Li2HoYTe4 (P2/m) / DFT-r2SCAN (remark: 4f moments left out) / magnetization M: 0.00 μB/atom